First-principles data

WSi3O8 (space group C2) was studied in GGA-PBEsol, where its formation enthalpy equals -2.38 eV atom⁻¹.